| compound | symmetry | system | theory | remark | substitution energy E$_{sub}$ [eV] |
|---|---|---|---|---|---|
| ordered Si$_{0.5}$Ge$_{0.5}$ | P3m1, trigonal | Bi$_{\mathrm{Ge}}$ center, 1/18 substitution | DFT-PBE | doubtful: it includes the strain energy of another functional's geometry | 1.62 |
| ordered Cd$_{0.5}$Zn$_{0.5}$Se$_{0.5}$Te$_{0.5}$ | R3m, rhombohedral | Sb$_{\mathrm{Zn}}$ center, 1/7 substitution | DFT (LDA) | doubtful: it includes the strain energy of another functional's geometry | 2.70 |
| ZnI2 | - | Br substituting for I in a sheet, 1 in 24 | DFT-PBEsol | - | -0.36 |
| GaAlO3 | R32 | Sn substituting for Ga, 1 in 8 | PET-OMat-S (machine-learned potential) | - | 2.22 |
| PdSe$_2$ (palladium diselenide) | Pa$\bar{3}$, cubic | Ag$_{\mathrm{Pd}}$ center, 1/8 substitution | DFT-PBE | - | 0.59 |
| cubic perovskite STO | - | Sb$_{\mathrm{Ti}}$ center, 1/7 substitution | PET-OMat-S+D3(BJ) (machine-learned potential) | - | 5.40 |
| Li2TaNbO6 | R3 | Re substituting for Ta, 1 in 4 | DFT-PBE | doubtful: it includes the strain energy of another functional's geometry | 5.48 |
| SrPb3S2Se2 | R-3m | Ba substituting for Sr, 1 in 4 | DFT-PBE | - | 0.14 |
| ordered YCI$_{0.5}$Br$_{0.5}$ | - | Se$_{\mathrm{Br}}$ center in a sheet, 1/4 substitution | rev-vdW-DF2 | doubtful: it includes the strain energy of another functional's geometry | 1.13 |
| PdNiSi | P31m | Sn substituting for Si (next to 3 Ni and 6 Pd), 1 in 9 | PET-OMat-S (machine-learned potential) | - | 1.09 |
| HfTeSe | P3m1, trigonal | S$_{\mathrm{Se}}$ center, 1/9 substitution | LAK | doubtful: it includes the strain energy of another functional's geometry | -0.55 |
| Pb6SSe3Te2 | P3m1 | In substituting for Pb (site 6 of 6), 1 in 18 | MACE-MPA-0 (machine-learned potential) | - | 0.42 |